| Compound | Case | Functional | Remark | Result |
|---|---|---|---|---|
| thermal ALD of Ni2Al3 on Al-terminated Ni2Al3(10-11) from Ni(EtCp)2, then Al(CH3CH(CH2)CH3)3 | doses: 10 Pa for 2 s then 100 Pa for 10 s, with 5 s purges | a mean-field microkinetic model on rev-vdW-DF2 (worse than guessing on published processes) | this model missed its lab check; the model has no sink for the precursor's carbon, so any that stays limits growth; the cycles deposit an excess of the co-reactant's metal, off the film's composition, with solid C favoured; the co-reactant alone keeps depositing its own metal | net GPC (Al, 200 °C) 16000 atoms/nm²; net GPC (Ni, 200 °C) 0.62 atoms/nm² |
| thermal ALD of RuAl on Al/Ru-terminated RuAl(110) from Ru(acac)2(CO)2, then AlH(CH3)2 | doses: 10 Pa for 2 s then 100 Pa for 10 s, with 5 s purges, acac: acetylacetonate | a mean-field microkinetic model on r²SCAN+rVV10//rev-vdW-DF2 (worse than guessing on published processes) | this model missed its lab check; the model has no sink for the precursor's carbon, so any that stays limits growth; the slab's lower magnetic state isn't used; no growth of RuAl, with solid C favoured; that may be false, as this functional puts deposition too far uphill; not yet steady | net GPC (Al, 300 °C) 0.41 atoms/nm²; net GPC (Ru, 300 °C) 0.00 atoms/nm² |
| thermal ALD of NiAl on Al-terminated NiAl(100) from Ni(tmeda)Cl2, then AlI3, then H2 | doses: 10 Pa for 2 s then 100 Pa for 10 s then 100 Pa for 10 s, with 5 s purges, tmeda: tetramethylethylenediamine | a mean-field microkinetic model on r²SCAN+rVV10//rev-vdW-DF2 (worse than guessing on published processes) | this model missed its lab check; growth from the precursor alone may be false; the precursor already loosens a ligand as it lands; the model has no sink for the precursor's carbon, so any that stays limits growth; the precursor may be bound too weakly, as this method favours another spin; self-limited growth, off the film's composition | net GPC (Al, 400 °C) 0.00 atoms/nm²; net GPC (Ni, 400 °C) 0.88 atoms/nm² |
| Co(acac)3/purge/Al(CH3)3/purge/H2/purge sequence for thermal ALD of CoAl on Al/Co-terminated CoAl(110) | doses: 10 Pa for 2 s then 100 Pa for 10 s then 100 Pa for 10 s, with 5 s purges, acac: acetylacetonate | a mean-field microkinetic model on rev-vdW-DF2 (worse than guessing on published processes) | this model missed its lab check; the model has no sink for the precursor's carbon, so any that stays limits growth; no growth of CoAl; that may be false, as this functional puts deposition too far uphill | net GPC (Al, 200 °C) 0.12 atoms/nm² |